Simulation summary

Within r²SCAN+rVV10, one Ne atom in OSG network (SiCOH) of composition Si32C16O48H32 whose bridging units are 25% CH2 (site of lowest insertion energy in one supercell, nearest atom of the unperturbed glass 2.75 Å from its center, tightest contact Ne–H 2.76 Å, thermal motion neglected) (remark: the glass is a bond-switching model) is found to have an ω_harm of the guest (highest mode, fixed host) of 70 cm-1, a 2nd highest harmonic frequency of the guest (host atoms fixed) of 60 cm-1 and an ω_harm of the guest (3rd highest mode, fixed host) of 30 cm-1.
Within r²SCAN-D4//PBE0-D3(BJ), the gas-phase reaction SnH3(nPr) → SnH3 + nPr is found to have a ΔH_diss(298 K) of the bond of 244.0 kJ/mol.
Within r²SCAN with semicore states, an O atom (bonded to 2 In and 2 Zn at 2.00 to 2.23 Å) in amorphous In-Ga-Zn oxide (In:Ga:Zn = 2:1:2) (defect-free, quenched sample 4) (remark: such values missed their lab check; a learned potential made the glass) is found to have a ¹⁷O C_Q of 4.44 MHz.
Within rev-vdW-DF2, the CH3CO adsorbate on Ir(211) is found to have a Bader charge on the adsorbate (net) of -0.25 e, a Δφ on adsorption at 1.09 nm² per adsorbate of -0.43 eV and a maximum harmonic vibrational wavenumber of the adsorbate of 3038 cm-1.
Within scalar-relativistic Hartree-Fock, an isolated pair of neutral Na and Cl atoms (lowest electronic state found, classical scattering by the repulsive part of the potential, by centre-of-mass energy) (remark: not checked against measurements) is found to have a momentum-transport cross section for collisions at 100 eV of 2.64 Å², a momentum-transport cross section for collisions at 300 eV of 1.40 Å², a momentum-transport cross section for collisions at 1000 eV of 0.650 Å² and a momentum-transport cross section for collisions at 3000 eV of 0.257 Å².
Within detailed balance with unit sticking on RPBE//rev-vdW-DF2, C2H4* on Al-terminated θ-CuAl2(001) (remark: the same calculation in rev-vdW-DF2 missed its lab check on binding energies) is found to have a log10(k_d/s⁻¹) for desorption at 200 °C of 9.8, a log10(k_d/s⁻¹) for desorption at 300 °C of 11.0 and a log10(k_d/s⁻¹) for desorption at 400 °C of 11.8.
the reaction Ti(NH)Cl3* → Ti(HCl)NCl2* on N/Ti-terminated TiN(100) was studied in optB88-vdW//rev-vdW-DF2 (remark: the same calculation in rev-vdW-DF2 missed its lab check), where its E_TS − E_IS, with the adsorbed reactant as initial state equals 2.53 eV.
Be-substituted wurtzite Al0.67Sc0.33N, 6.25% on cation sites, with 2.08% of N sites vacant to compensate (zero external stress, single Al29Sc16Be3N47 SQS cell, lowest-lying free (unconstrained) switching path found, 48-f.u. cell) was studied in r²SCAN+rVV10, where its volume per cation at the transition state equals 22.98 Å^3, its ratio of lattice constants c/a at the transition state equals 1.511 and its calculated bandgap (at the transition state) equals 2.34 eV.
Within HSE06//r²SCAN+rVV10, the reaction HF(g) → HF(surface, split or whole) on AlN(10-10), with one F on each top Al and one H on each top N, after adsorbing 8.6 HF per nm² (0.93 nm² cell) (remark: not checked against measurements; a rebuilt layer, which a real surface needn't reach) is found to have a cumulative average reaction energy up to this coverage, starting from zero of -1.23 eV and a mean energy change of the reaction on going from 6.5 nm⁻² to this coverage of -1.73 eV.
Within LDA, a 180°-twisted PtSe2 bilayer with AbC AcB stacking (ε_xx = ε_yy = +2%, atomic planes listed from the bottom, A/B/C for anions and a/b/c for cations) (remark: not checked against measurements) is found to have an energy of the valence band top measured from the vacuum level above of -5.107 eV and a conduction band edge with respect to the vacuum level above the slab of -4.788 eV.
Within r²SCAN+rVV10, the band of the N-N stretch of NH2 bonded to N (mixed with the skeletal bend at Mo bonded to four F and two N; one mode per cell) at the reacting site after the step N-MoF5* + N2H4 → N-MoF4(NHNH2)* + HF (earlier: MoF6 binds at N-H and loses F as HF; one surface proton had also moved) on β-phase Si3N4 (0001) surface with areal densities of 6.0 NH2/nm² and 6.0 NH/nm² (slab model with a cell area of 1.5 nm²) (remark: such values missed their lab check in r2SCAN+rVV10; the product may have lower forms) is found to have a vibrational frequency in the harmonic approximation of 1207 cm-1.
Within r²SCAN+rVV10, a C atom (bonded to 3 H and N; one of 6 alike) of intact adsorbed SiH(NMe2)3 on Ru(0001) slab with an ordered (2×2) overlayer of O adatoms in threefold hcp positions (¼ monolayer) (coverage 0.99 × 10¹⁴ cm⁻²) (remark: at best metastable, as a reacted form is lower) is found to have a C-H bond length (min) of 1.09 Å, a maximum C–H bond length of 1.10 Å, a r(C-N) of 1.46 Å and a height above the topmost non-hydrogen atom of the adsorbate-free surface of 3.0 Å.